Compound  Space group  Theory  Result
palladium sulfate  P4₂/m  r2SCAN meta-GGA  rms displacement along one axis at 0 K (Pd) 0.037 Å; rms displacement along one axis at 0 K (S) 0.042 Å; rms displacement along one axis at 0 K (O) 0.059 Å
strontium hafnate  Pnma  r2SCAN meta-GGA  Frohlich binding (hole) 589 meV; Frohlich binding (electron) 181 meV